Li2TiO3 (space group Cmmm); GGA-PBEsol; average electron effective mass: 0.88 mₑ